When a (0001) slab of alpha-quartz O2Si (No. 152) (5.5 Å film) is calculated with HSE06@PBE, the electron affinity χ is 4.3 eV. Measurements on O2Si (amorphous) find an electron affinity of 0.9 eV (300 K, approximate). When ordered AlP0.6As0.4 (No. 44) is calculated with r2SCAN meta-GGA, the enthalpy of formation is -0.7 eV per atom.